DFT (r2SCAN) predicts that La6ScGe2S14 (P3) has an elastic constant (C15) of 1.2 GPa. r2SCAN+rVV10 predicts that CuSe2Cl (P21/c) has an elastic constant (C44) of 9.7 GPa, an elastic constant (C55) of 8.0 GPa, an elastic constant (C66) of 26.2 GPa, an elastic constant (C15) of -1.8 GPa, an elastic constant (C25) of 2.3 GPa and an elastic constant (C35) of -1.0 GPa. DFT (r2SCAN) predicts that Ir2SnGe (Pmmn) has an elastic constant (C11) of 267 GPa, an elastic constant (C12) of 136 GPa, an elastic constant (C13) of 154 GPa, an elastic constant (C22) of 377 GPa, an elastic constant (C23) of 133 GPa and an elastic constant (C33) of 214 GPa. DFT (r2SCAN) gives IrTe2 (C2/m) an elastic constant (C44) of 47.6 GPa, an elastic constant (C55) of 71.6 GPa, an elastic constant (C66) of 49.8 GPa, an elastic constant (C15) of -19.1 GPa, an elastic constant (C25) of 4.2 GPa and an elastic constant (C35) of -16.4 GPa. r2SCAN+rVV10 predicts that InSn2Sb3 (I4/mmm) has an elastic constant (C11) of 95.5 GPa, an elastic constant (C12) of 61.8 GPa, an elastic constant (C13) of 22.5 GPa, an elastic constant (C33) of 138 GPa, an elastic constant (C44) of 17.4 GPa and an elastic constant (C66) of 57.0 GPa. DFT (r2SCAN) predicts that Ag2MnSb2S6 (C2/m) has an elastic constant (C11) of 107 GPa, an elastic constant (C12) of 36.7 GPa, an elastic constant (C13) of 38.1 GPa, an elastic constant (C22) of 107 GPa, an elastic constant (C23) of 37.3 GPa and an elastic constant (C33) of 81.4 GPa. DFT (r2SCAN) gives Ca4N2Se (Cmcm) an elastic constant (C44) of 43.3 GPa, an elastic constant (C55) of 33.5 GPa and an elastic constant (C66) of 36.6 GPa. DFT (r2SCAN) gives Ti2Ni2Ir2GaAl (P-4m2) an elastic constant (C11) of 270 GPa, an elastic constant (C12) of 176 GPa, an elastic constant (C13) of 186 GPa, an elastic constant (C33) of 291 GPa, an elastic constant (C44) of 106 GPa and an elastic constant (C66) of 146 GPa. r2SCAN+U predicts that MgGe4V2O12 (P1) has an elastic constant (C44) of 50.8 GPa, an elastic constant (C55) of 65.0 GPa, an elastic constant (C66) of 49.3 GPa, an elastic constant (C14) of 10.7 GPa, an elastic constant (C15) of 3.5 GPa and an elastic constant (C16) of 20.0 GPa. DFT (r2SCAN) gives Ca2PdGa2 (C2/m) an elastic constant (C46) of 5.3 GPa. DFT (r2SCAN) predicts that La4Rh4O11 (Pm) has an elastic constant (C44) of 65.5 GPa, an elastic constant (C55) of 107 GPa, an elastic constant (C66) of 47.9 GPa, an elastic constant (C15) of -7.4 GPa, an elastic constant (C25) of -13.4 GPa and an elastic constant (C35) of -4.0 GPa. r2SCAN+rVV10 predicts that Hf2Se3S3 (Pm) has an elastic constant (C44) of 18.0 GPa, an elastic constant (C55) of 7.9 GPa, an elastic constant (C66) of 35.3 GPa, an elastic constant (C15) of 0.1 GPa, an elastic constant (C25) of 1.2 GPa and an elastic constant (C35) of 2.4 GPa.